TASK on r²SCAN geometries run on heavily B-doped Si3Ge (P-4m2) with 3.12% substitution on the Ge sublattice (3.8×10²⁰ cm⁻³), ordered alloy, periodic array of neutral dopants, at the undoped r2SCAN lattice, no spin-orbit coupling (remark: the same calculation in HSE06 missed its lab check) finished: rigid-band optical effective mass of the undoped host along the c axis at the same hole density = 0.293 m0, rigid-band basal-plane (⊥ c) hole optical mass of the dopant-free host at the same carrier concentration = 0.296 m0
TASK on r²SCAN+rVV10 geometries run on 2H-MoTe2 (P63/mmc) with Ta on 12.5% of the Mo sites (1.6×10²¹ cm⁻³), bulk layered crystal, periodic array of neutral dopants, at the undoped r2SCAN+rVV10 lattice, no spin-orbit coupling (remark: the same calculation in HSE06 missed its lab check) finished: rigid-band optical effective mass of the undoped host along the c axis at the same hole density = 2.56 m0, rigid-band basal-plane (⊥ c) hole optical mass of the dopant-free host at the same carrier concentration = 1.01 m0
HSE06 on r²SCAN geometries run on hexagonal GaN (P63mc) with O substituting for 6.25% of the N atoms (2.7×10²¹ cm⁻³), periodic array of neutral dopants, at the undoped r2SCAN lattice, no spin-orbit coupling (remark: this method missed its lab check) finished: electron optical mass parallel to c for the rigid-band host at equal carrier concentration = 0.567 m0, Drude effective mass transverse to the c axis of the dopant-free host with the same number of electrons in rigid bands = 0.639 m0
LAK on r²SCAN geometries run on heavily Ga-doped Si3Ge (P-4m2) with 2.08% substitution on the Si sublattice (7.5×10²⁰ cm⁻³), ordered alloy, periodic array of neutral dopants, site beside 2 Si and 2 Ge, at the undoped r2SCAN lattice, site symmetry mm2, no spin-orbit coupling (remark: the same calculation in HSE06 missed its lab check; another form is close in energy, and other methods may prefer it) finished: rigid-band optical effective mass of the undoped host along the c axis at the same hole density = 0.359 m0, rigid-band basal-plane (⊥ c) hole optical mass of the dopant-free host at the same carrier concentration = 0.358 m0
r²SCAN on r²SCAN+rVV10 geometries run on 2H-phase MoSe2 (P63/mmc) with 2% Re-for-Mo substitution (dopant concentration 3.2×10²⁰ cm⁻³), bulk layered crystal, periodic array of neutral dopants, at the undoped r2SCAN+rVV10 lattice, no spin-orbit coupling (remark: the same calculation in HSE06 missed its lab check) finished: electron optical mass parallel to c for the rigid-band host at equal carrier concentration = 0.583 m0, Drude effective mass transverse to the c axis of the dopant-free host with the same number of electrons in rigid bands = 0.670 m0
r²SCAN run on R3m InGaZnO4 with 25% of the In atoms replaced by W (3.1×10²¹ cm⁻³), crystal with Ga and Zn in separate layers, periodic array of neutral dopants, at the undoped r2SCAN lattice, no spin-orbit coupling (remark: the same calculation in HSE06 missed its lab check; dopant states pin the Fermi level, so the carrier count is an estimate) finished: electron optical mass parallel to c for the rigid-band host at equal carrier concentration = 0.377 m0, Drude effective mass transverse to the c axis of the dopant-free host with the same number of electrons in rigid bands = 0.373 m0
LAK on r²SCAN+rVV10 geometries run on 2H-phase WSe2 (P63/mmc) with 2.08% As-for-Se substitution (dopant concentration 6.7×10²⁰ cm⁻³), bulk layered crystal, periodic array of neutral dopants, at the undoped r2SCAN+rVV10 lattice, no spin-orbit coupling (remark: the same calculation in HSE06 missed its lab check) finished: rigid-band optical effective mass of the undoped host along the c axis at the same hole density = 1.14 m0, rigid-band basal-plane (⊥ c) hole optical mass of the dopant-free host at the same carrier concentration = 0.730 m0
r²SCAN on r²SCAN+rVV10 geometries run on 2H-MoTe2 (P63/mmc) with Ta on 3.12% of the Mo sites (4.1×10²⁰ cm⁻³), bulk layered crystal, periodic array of neutral dopants, at the undoped r2SCAN+rVV10 lattice, no spin-orbit coupling (remark: the same calculation in HSE06 missed its lab check) finished: rigid-band optical effective mass of the undoped host along the c axis at the same hole density = 2.65 m0, rigid-band basal-plane (⊥ c) hole optical mass of the dopant-free host at the same carrier concentration = 1.06 m0